Computed values

When PbBi2Te3Se [Pm] is calculated with MACE-MPA-0 (machine-learned potential) (remark: doubtful: it includes the strain energy of another functional's geometry), the mixing energy relative to PbBi2Te4 and PbBi2Se4 in the R-3m structure is 6.978 meV/atom. When PbBi2Te2Se2 [P2/m] is calculated with DFT-HSE06 (remark: doubtful: it includes the strain energy of another functional's geometry), the mixing energy relative to PbBi2Te4 and PbBi2Se4 in the R-3m structure is 23.67 meV/atom.